Relaxed structures from a DFT study of a free-standing 1.32 nm diameter [111] nanowire of CoSi (P213); 98 atoms per repeat

They can include metastable forms, forms that only their symmetry keeps from distorting, and reference structures, such as a clean host or a free molecule. Many lattices were held, and may come from another functional.

A wire (49 Co and 49 Si atoms), relaxed in PBEsol:
98
Lattice="7.5921 0 0 0 23.4 0 0 -11.7 20.265" pbc="T F F"
Si 6.33 5.856 3.996
Co 0.974 5.846 4.174
Co 4.747 4.444 4.755
Co 7.156 7.89 4.755
Co 2.15 3.603 5.037
Co 4.702 7.131 4.954
Si 2.97 5.686 5.272
Si 0.535 2.099 5.536
Co 7.261 4.186 5.456
Co 2.099 7.774 5.528
Si 5.409 9.208 5.511
Si 5.505 2.8 6.005
Si 2.931 9.947 6.025
Si 0.385 6.414 6.162
Si 0.41 9.107 6.399
Si 2.919 1.958 6.454
Si 5.447 5.544 6.485
Co 3.639 4.089 7.046
Si 3.843 7.656 7.005
Si 6.507 11.122 6.984
Si 6.507 0.488 7.141
Co 1.154 0.65 7.108
Si 1.351 4.094 7.06
Co 6.128 7.645 7.102
Co 1.154 11.07 7.142
Co 7.244 2.705 7.741
Co 2.159 6.234 7.697
Co 4.737 9.896 7.692
Co 4.737 1.714 7.849
Co 7.205 5.32 7.96
Co 2.152 8.857 7.96
Si 5.423 3.832 8.543
Si 2.931 0.244 8.638
Co 2.152 2.465 8.615
Co 4.685 6.011 8.604
Si 0.388 7.388 8.593
Co 7.244 9.493 8.605
Si 2.919 10.981 8.601
Si 0.411 0.989 9.179
Si 2.931 4.634 9.16
Si 5.423 8.236 9.18
Si 0.535 11.706 9.182
Si 5.409 0.168 9.535
Si 0.388 3.748 9.57
Si 2.931 7.3 9.566
Si 5.505 10.95 9.555
Si 3.843 2.239 10.132
Co 6.128 2.328 10.093
Co 1.108 5.85 10.132
Si 6.396 5.85 10.133
Si 1.351 9.389 10.148
Co 3.639 9.403 10.151
Co 2.15 11.386 10.735
Co 2.099 0.9 10.769
Co 4.685 4.446 10.758
Co 7.205 7.996 10.76
Co 2.159 3.548 11.018
Co 4.685 7.094 11.036
Co 7.261 10.732 11.03
Co 7.156 0.173 11.055
Co 4.702 0.725 11.612
Si 0.385 2.13 11.629
Co 4.747 11.211 11.603
Co 7.205 4.234 11.677
Si 2.931 5.615 11.672
Co 2.159 7.767 11.683
Si 5.447 9.162 11.691
Si 5.447 2.844 12.221
Si 0.388 6.414 12.234
Si 2.97 10.142 12.421
Si 0.385 9.006 12.606
Si 2.97 1.722 12.705
Si 5.423 5.482 12.675
Co 0.974 0.692 13.115
Co 0.974 11.012 13.108
Si 6.33 0.532 13.195
Si 1.351 4.067 13.189
Co 3.639 4.057 13.2
Co 6.128 7.577 13.203
Si 6.33 11.162 13.206
Si 3.843 7.655 13.26
Co 2.152 6.228 13.823
Co 4.702 9.694 13.831
Co 7.261 2.632 13.912
Co 4.747 1.896 14.04
Co 7.244 5.351 14.052
Co 2.099 8.876 14.101
Co 2.15 2.561 14.626
Co 7.156 9.487 14.587
Si 5.505 3.8 14.838
Si 0.411 7.455 14.819
Co 4.737 5.94 14.857
Si 2.919 4.61 15.342
Si 5.409 8.173 15.352
Si 0.535 3.746 15.679
Si 2.931 7.359 15.734
Co 1.154 5.83 16.148
Si 6.507 5.94 16.272

A wire (49 Co and 49 Si atoms), relaxed in r2SCAN:
98
Lattice="7.5921 0 0 0 23.4 0 0 -11.7 20.265" pbc="T F F"
Si 6.331 5.864 3.994
Co 0.973 5.849 4.166
Co 4.756 4.448 4.755
Co 7.149 7.899 4.763
Co 2.153 3.607 5.04
Co 4.701 7.131 4.953
Si 2.973 5.686 5.262
Co 7.269 4.186 5.449
Si 0.551 2.1 5.545
Co 2.097 7.767 5.535
Si 5.395 9.21 5.512
Si 5.501 2.813 6.013
Si 2.935 9.941 6.031
Si 0.378 6.41 6.159
Si 0.412 9.106 6.401
Si 2.917 1.959 6.458
Si 5.447 5.547 6.484
Co 3.636 4.095 7.045
Si 3.844 7.661 7.006
Si 6.519 11.114 6.964
Co 1.157 0.648 7.112
Si 1.352 4.096 7.064
Co 6.126 7.646 7.098
Co 1.157 11.067 7.137
Si 6.519 0.474 7.158
Co 7.242 2.706 7.738
Co 2.154 6.24 7.698
Co 4.744 9.911 7.69
Co 4.744 1.704 7.837
Co 7.203 5.32 7.961
Co 2.148 8.855 7.961
Si 5.42 3.834 8.541
Si 2.935 0.253 8.64
Co 2.148 2.467 8.616
Co 4.684 6.012 8.603
Si 0.382 7.39 8.591
Co 7.242 9.496 8.607
Si 2.917 10.978 8.6
Si 0.412 0.99 9.179
Si 2.929 4.638 9.161
Si 5.42 8.236 9.182
Si 0.551 11.699 9.179
Si 5.395 0.168 9.533
Si 0.382 3.745 9.57
Si 2.929 7.298 9.568
Si 5.501 10.936 9.562
Si 3.844 2.237 10.128
Co 6.126 2.324 10.095
Co 1.104 5.85 10.133
Si 6.396 5.85 10.132
Si 1.352 9.385 10.148
Co 3.636 9.401 10.156
Co 2.153 11.382 10.737
Co 2.097 0.91 10.771
Co 4.684 4.444 10.757
Co 7.203 7.996 10.759
Co 7.149 0.176 11.043
Co 2.153 3.547 11.012
Co 4.684 7.094 11.038
Co 7.269 10.738 11.033
Co 4.701 0.724 11.613
Si 0.379 2.129 11.634
Co 4.756 11.207 11.606
Co 7.203 4.234 11.677
Si 2.929 5.615 11.668
Co 2.153 7.763 11.688
Si 5.447 9.161 11.694
Si 5.447 2.842 12.22
Si 0.382 6.415 12.237
Si 2.973 10.15 12.426
Si 0.379 9.011 12.604
Si 2.973 1.714 12.71
Si 5.42 5.48 12.674
Co 0.973 0.684 13.117
Co 0.973 11.017 13.114
Si 6.331 0.527 13.19
Si 1.352 4.069 13.186
Co 3.636 4.054 13.196
Co 6.126 7.58 13.205
Si 6.331 11.159 13.213
Si 3.844 7.652 13.264
Co 2.148 6.229 13.82
Co 4.701 9.694 13.832
Co 7.269 2.626 13.916
Co 4.756 1.895 14.035
Co 7.242 5.348 14.053
Co 2.097 8.873 14.091
Co 2.153 2.56 14.621
Co 7.15 9.476 14.591
Si 5.501 3.801 14.822
Si 0.412 7.454 14.818
Co 4.744 5.935 14.87
Si 2.917 4.613 15.34
Si 5.395 8.171 15.353
Si 0.551 3.752 15.674
Si 2.935 7.356 15.726
Co 1.157 5.835 16.148
Si 6.519 5.962 16.276

A wire (49 Co and 49 Si atoms, net moment 25.6 μB), relaxed in r2SCAN:
98
Lattice="7.5921 0 0 0 23.4 0 0 -11.7 20.265" pbc="T F F"
Si 6.351 5.87 4.03
Co 1 5.785 4.121
Co 4.741 4.438 4.741
Co 7.156 7.939 4.713
Co 2.104 3.575 4.948
Co 4.688 7.154 4.92
Si 2.965 5.666 5.294
Si 0.453 2.077 5.547
Co 7.229 4.198 5.485
Co 2.112 7.773 5.523
Si 5.421 9.232 5.527
Si 5.499 2.751 5.964
Si 2.95 9.974 6.013
Si 0.376 6.413 6.143
Si 0.407 9.148 6.375
Si 2.923 1.936 6.453
Si 5.447 5.518 6.49
Si 6.519 0.534 7.049
Si 1.342 4.093 7.043
Co 3.604 4.054 7.031
Si 3.857 7.667 7.003
Co 1.168 0.604 7.072
Co 6.128 7.627 7.085
Co 1.168 11.123 7.119
Si 6.519 11.178 7.071
Co 2.169 6.24 7.686
Co 4.753 9.885 7.697
Co 7.27 2.702 7.76
Co 4.753 1.723 7.856
Co 7.206 5.301 7.963
Co 2.178 8.87 7.953
Si 5.43 3.835 8.55
Si 2.95 0.22 8.62
Co 2.178 2.452 8.607
Co 4.689 6.004 8.594
Si 0.398 7.374 8.574
Co 7.27 9.478 8.593
Si 2.923 10.994 8.583
Si 0.407 0.947 9.155
Si 2.938 4.636 9.162
Si 5.429 8.228 9.179
Si 0.453 11.708 9.157
Si 5.421 0.171 9.506
Si 5.499 11.009 9.533
Si 0.398 3.738 9.592
Si 2.938 7.297 9.566
Si 3.857 2.231 10.124
Co 6.129 2.323 10.117
Si 6.402 5.85 10.133
Co 1.12 5.85 10.133
Co 3.604 9.434 10.127
Si 1.342 9.404 10.156
Co 7.206 8.003 10.742
Co 2.112 0.897 10.772
Co 4.689 4.44 10.769
Co 2.104 11.478 10.755
Co 7.156 0.112 11.033
Co 2.169 3.536 11.018
Co 4.689 7.106 11.035
Co 7.229 10.701 11.026
Co 4.688 0.684 11.61
Si 0.376 2.113 11.64
Co 4.741 11.225 11.605
Co 7.206 4.245 11.693
Si 2.938 5.617 11.669
Co 2.169 7.774 11.693
Si 5.447 9.17 11.667
Si 5.447 2.861 12.241
Si 0.398 6.438 12.232
Si 2.965 10.133 12.393
Si 0.376 9.023 12.615
Si 2.965 1.751 12.712
Si 5.429 5.486 12.669
Co 1 11.088 13.083
Si 6.351 0.555 13.166
Co 1 0.676 13.194
Si 1.342 4.053 13.199
Co 3.604 4.062 13.239
Co 6.129 7.6 13.195
Si 6.351 11.125 13.201
Si 3.857 7.652 13.271
Co 2.178 6.227 13.838
Co 7.229 2.651 13.887
Co 4.688 9.712 13.868
Co 7.27 5.369 14.045
Co 4.741 1.887 14.052
Co 2.112 8.88 14.102
Co 2.104 2.497 14.695
Co 7.156 9.499 14.651
Co 4.753 5.942 14.845
Si 5.499 3.79 14.9
Si 0.407 7.455 14.867
Si 2.923 4.62 15.362
Si 5.421 8.147 15.364
Si 0.453 3.766 15.693
Si 2.95 7.355 15.764
Co 1.168 5.823 16.205
Si 6.518 5.837 16.278
